DFT results

## an adlayer of NH on Si-terminated C54-TiSi2(111), 1.36 nm² cell
RPBE//rev-vdW-DF2 results
remark: not checked against measurements; the surface itself rearranges
mean formation energy per adsorbate (2.2 per nm², against NH3(g) and H2(g)): -0.05 eV
mean formation energy per adsorbate (4.4 per nm², against NH3(g) and H2(g)): 0.02 eV
mean formation energy per adsorbate (11.0 per nm², against NH3(g) and H2(g)): 0.03 eV
mean formation energy per adsorbate (13.2 per nm², against NH3(g) and H2(g)): 0.03 eV
mean formation energy per adsorbate (15.4 per nm², against NH3(g) and H2(g)): 0.07 eV
mean formation energy per adsorbate (16.1 per nm², against NH3(g) and H2(g)): 0.08 eV

## N-covered IrAl(110) surface with Al/Ir termination (atomic N adlayer), periodic surface cell of 1.02 square nanometres
rev-vdW-DF2 results
remark: not checked against measurements; the surface itself rearranges; at best metastable in rev-vdW-DF2
mean formation energy per adsorbate (13.7 per nm², against N2(g)): 0.60 eV

## adlayer of MoCp on Mo/Si-terminated tetragonal MoSi2(110), periodic surface cell of 1.25 square nanometres
rev-vdW-DF2 results
remark: not checked against measurements; lies above a mixture of thinner and denser layers in rev-vdW-DF2
mean formation energy per adsorbate (1.6 per nm², against Mo(s), CH4(g) and H2(g)): 4.77 eV

## an adlayer of Al(CH3) on Ru(10-11), 0.93 nm² cell
r2SCAN+rVV10//rev-vdW-DF2 results
remark: not checked against measurements
mean formation energy per adsorbate (9.7 per nm², against Al(s), CH4(g) and H2(g)): -1.30 eV
mean formation energy per adsorbate (10.8 per nm², against Al(s), CH4(g) and H2(g)): -1.10 eV

## an adlayer of atomic N on Al-terminated Al3Ta(110), 1.4 nm² cell
r2SCAN+rVV10//rev-vdW-DF2 results
remark: not checked against measurements; the surface itself rearranges; lies above a mixture of thinner and denser layers in rev-vdW-DF2; may be too high, as it was run without spin
mean formation energy per adsorbate (4.3 per nm², against N2(g)): -0.93 eV
mean formation energy per adsorbate (6.5 per nm², against N2(g)): -0.89 eV

## an adlayer of CN on Cu(111), 0.9 nm² cell
optB88-vdW//rev-vdW-DF2 results
remark: a forced packing, past saturation
mean formation energy per adsorbate (14.4 per nm², against CH4(g), NH3(g) and H2(g)): 3.96 eV

## N,N'-dimethylacetamidinate adsorbates on the Al/Rh-terminated RhAl(110) surface, 1.77 nm² cell, Me-amd: N,N'-dimethylacetamidinate
optB88-vdW//rev-vdW-DF2 results
remark: not checked against measurements
mean formation energy per adsorbate (4.0 per nm², against CH4(g), NH3(g) and H2(g)): 3.45 eV

## an adlayer of atomic P on Si-terminated IrSi(011) (axes b < a < c), 1.57 nm² cell
RPBE//rev-vdW-DF2 results
remark: not checked against measurements
mean formation energy per adsorbate (0.6 per nm², against PH3(g) and H2(g)): -0.49 eV
mean formation energy per adsorbate (5.1 per nm², against PH3(g) and H2(g)): -0.52 eV
mean formation energy per adsorbate (7.6 per nm², against PH3(g) and H2(g)): -0.52 eV
mean formation energy per adsorbate (10.2 per nm², against PH3(g) and H2(g)): -0.53 eV
mean formation energy per adsorbate (10.8 per nm², against PH3(g) and H2(g)): -0.48 eV
mean formation energy per adsorbate (15.3 per nm², against PH3(g) and H2(g)): -0.22 eV

## layer of adsorbed CN on silicon-terminated Mo<sub>3</sub>Si (110), periodic surface cell of 1.35 square nanometres
rev-vdW-DF2 results
remark: not checked against measurements; lies above a mixture of thinner and denser layers in rev-vdW-DF2
mean formation energy per adsorbate (3.0 per nm², against CH4(g), NH3(g) and H2(g)): 2.47 eV

## rhodium (111) surface with adsorbed CHC, periodic surface cell of 1.01 square nanometres
RPBE//rev-vdW-DF2 results
remark: the surface itself rearranges
mean formation energy per adsorbate (9.9 per nm², against CH4(g) and H2(g)): 4.26 eV

## layer of adsorbed CH on silicon-terminated CoSi<sub>2</sub> (111), periodic surface cell of 1.12 square nanometres
rev-vdW-DF2 results
remark: not checked against measurements
mean formation energy per adsorbate (0.9 per nm², against CH4(g) and H2(g)): 1.89 eV

## iridium (211) surface with adsorbed OH, periodic surface cell of 1.09 square nanometres
optB88-vdW//rev-vdW-DF2 results
remark: at best metastable in rev-vdW-DF2; lies above a mixture of thinner and denser layers in rev-vdW-DF2
mean formation energy per adsorbate (7.3 per nm², against H2O(g) and H2(g)): -0.34 eV
mean formation energy per adsorbate (9.1 per nm², against H2O(g) and H2(g)): -0.31 eV

## layer of adsorbed NH<sub>2</sub> on silicon-terminated Mo<sub>5</sub>Si<sub>3</sub> (110), periodic surface cell of 1.01 square nanometres
r2SCAN+rVV10//rev-vdW-DF2 results
remark: not checked against measurements; the surface itself rearranges
mean formation energy per adsorbate (9.9 per nm², against NH3(g) and H2(g)): -0.49 eV
mean formation energy per adsorbate (11.9 per nm², against NH3(g) and H2(g)): -0.38 eV
mean formation energy per adsorbate (13.9 per nm², against NH3(g) and H2(g)): -0.21 eV
mean formation energy per adsorbate (15.9 per nm², against NH3(g) and H2(g)): 0.06 eV

## nickel adlayer on NiSi(111) with mixed Ni/Si termination, periodic surface cell of 1.16 square nanometres
rev-vdW-DF2 results
remark: not checked against measurements; the surface itself rearranges; at best metastable in rev-vdW-DF2; lies above a mixture of thinner and denser layers in rev-vdW-DF2; may be far too high, as forms that rebuild the surface were set aside
mean formation energy per adsorbate (15.5 per nm², against Ni(s)): -0.02 eV

## niobium adatom layer on the silicon-terminated NbSi<sub>2</sub>(10-12) surface, periodic surface cell of 1.53 square nanometres
r2SCAN+rVV10//rev-vdW-DF2 results
remark: not checked against measurements; the surface itself rearranges; lies above a mixture of thinner and denser layers in rev-vdW-DF2
mean formation energy per adsorbate (2.6 per nm², against Nb(s)): 0.15 eV

## SiH<sub>3</sub> adlayer on the Ni-terminated δ-Ni<sub>2</sub>Si(100) surface (lattice parameters b < a < c), periodic surface cell of 1.05 square nanometres
r2SCAN+rVV10//rev-vdW-DF2 results
remark: not checked against measurements; at best metastable in rev-vdW-DF2
mean formation energy per adsorbate (6.7 per nm², against SiH4(g) and H2(g)): -1.07 eV

## an adlayer of CN on Si/Ti-terminated Ti5Si3(0001), 1.44 nm² cell
r2SCAN+rVV10//rev-vdW-DF2 results
remark: not checked against measurements; the surface itself rearranges; run without spin, with rev-vdW-DF2's change with spin added; the program warned about an electronic state
mean formation energy per adsorbate (5.6 per nm², against CH4(g), NH3(g) and H2(g)): 1.84 eV
mean formation energy per adsorbate (11.1 per nm², against CH4(g), NH3(g) and H2(g)): 2.47 eV

## an adlayer of SiH on Mo(321), 1.11 nm² cell
rev-vdW-DF2 results
mean formation energy per adsorbate (11.7 per nm², against SiH4(g) and H2(g)): -1.39 eV
mean formation energy per adsorbate (12.6 per nm², against SiH4(g) and H2(g)): -1.31 eV

## layer of adsorbed SiH on silicon-terminated NiSi<sub>2</sub> (111), periodic surface cell of 1.15 square nanometres
RPBE//rev-vdW-DF2 results
remark: not checked against measurements
mean formation energy per adsorbate (0.9 per nm², against SiH4(g) and H2(g)): 0.13 eV
mean formation energy per adsorbate (5.2 per nm², against SiH4(g) and H2(g)): -0.21 eV
mean formation energy per adsorbate (9.5 per nm², against SiH4(g) and H2(g)): 0.08 eV

## W adlayer on the Si-terminated t-WSi<sub>2</sub>(112) surface, periodic surface cell of 1.24 square nanometres
r2SCAN+rVV10//rev-vdW-DF2 results
remark: not checked against measurements; the surface itself rearranges; lies above a mixture of thinner and denser layers in rev-vdW-DF2; may be far too high, as forms that rebuild the surface were set aside
mean formation energy per adsorbate (9.6 per nm², against W(s)): 1.02 eV

## an adlayer of atomic P on Al-terminated θ-CuAl2(001), 1.46 nm² cell
optB88-vdW//rev-vdW-DF2 results
remark: not checked against measurements; the surface itself rearranges; may be far too high, as forms that rebuild the surface were set aside
mean formation energy per adsorbate (10.9 per nm², against PH3(g) and H2(g)): -0.66 eV
mean formation energy per adsorbate (13.7 per nm², against PH3(g) and H2(g)): -0.44 eV

## an adlayer of CH on N/Ti-terminated TiN(100), 1.07 nm² cell
r2SCAN+rVV10//rev-vdW-DF2 results
remark: not checked against measurements
mean formation energy per adsorbate (0.9 per nm², against CH4(g) and H2(g)): 2.51 eV
mean formation energy per adsorbate (3.7 per nm², against CH4(g) and H2(g)): 2.48 eV
mean formation energy per adsorbate (5.6 per nm², against CH4(g) and H2(g)): 2.48 eV
mean formation energy per adsorbate (7.5 per nm², against CH4(g) and H2(g)): 2.49 eV
mean formation energy per adsorbate (9.3 per nm², against CH4(g) and H2(g)): 2.53 eV
mean formation energy per adsorbate (11.2 per nm², against CH4(g) and H2(g)): 2.56 eV

## tantalum adatom layer on the silicon-terminated TaSi<sub>2</sub>(10-12) surface, periodic surface cell of 1.53 square nanometres
r2SCAN+rVV10//rev-vdW-DF2 results
remark: not checked against measurements; the surface itself rearranges; lies above a mixture of thinner and denser layers in rev-vdW-DF2; may be far too high, as forms that rebuild the surface were set aside
mean formation energy per adsorbate (5.9 per nm², against Ta(s)): 0.39 eV
mean formation energy per adsorbate (9.8 per nm², against Ta(s)): 0.59 eV
mean formation energy per adsorbate (15.7 per nm², against Ta(s)): 0.38 eV

## layer of adsorbed NH on aluminum-terminated NiAl (100), periodic surface cell of 1.0 square nanometres
rev-vdW-DF2 results
remark: not checked against measurements; the surface itself rearranges; lies above a mixture of thinner and denser layers in rev-vdW-DF2; may be far too high, as forms that rebuild the surface were set aside
mean formation energy per adsorbate (10.0 per nm², against NH3(g) and H2(g)): -1.08 eV

## Cl-covered CoSi(100) surface with Co/Si termination (atomic Cl adlayer), periodic surface cell of 1.17 square nanometres
rev-vdW-DF2 results
remark: not checked against measurements; the surface itself rearranges; at best metastable in rev-vdW-DF2; lies above a mixture of thinner and denser layers in rev-vdW-DF2; may be far too high, as forms that rebuild the surface were set aside
mean formation energy per adsorbate (11.9 per nm², against Cl2(g)): -1.23 eV

## adlayer of MoCp on Mo/N-terminated β-Mo2N(001), periodic surface cell of 1.08 square nanometres
optB88-vdW//rev-vdW-DF2 results
remark: not checked against measurements; a forced packing, past saturation
mean formation energy per adsorbate (5.6 per nm², against Mo(s), CH4(g) and H2(g)): 5.83 eV

## an adlayer of atomic N on Si-terminated ZrSi2(021) (axes c < a < b), 0.92 nm² cell
rev-vdW-DF2 results
remark: not checked against measurements; the surface itself rearranges
mean formation energy per adsorbate (17.5 per nm², against N2(g)): -1.07 eV
mean formation energy per adsorbate (18.6 per nm², against N2(g)): -1.06 eV

## an adlayer of acac on Al/Co-terminated CoAl(110), 0.91 nm² cell, acac: acetylacetonate
rev-vdW-DF2 results
remark: not checked against measurements; the program warned about an electronic state
mean formation energy per adsorbate (2.2 per nm², against CH4(g), H2O(g) and H2(g)): 3.45 eV

## CN adsorbed on Ru/Si-terminated CsCl-type RuSi(110), periodic surface cell of 0.97 square nanometres
optB88-vdW//rev-vdW-DF2 results
remark: not checked against measurements; lies above a mixture of thinner and denser layers in rev-vdW-DF2
mean formation energy per adsorbate (5.1 per nm², against CH4(g), NH3(g) and H2(g)): 2.69 eV

## layer of adsorbed OH on N-terminated ε-TaN(10-11), periodic surface cell of 1.12 square nanometres
rev-vdW-DF2 results
remark: not checked against measurements; at best metastable in rev-vdW-DF2
mean formation energy per adsorbate (11.6 per nm², against H2O(g) and H2(g)): -1.41 eV
mean formation energy per adsorbate (12.5 per nm², against H2O(g) and H2(g)): -1.23 eV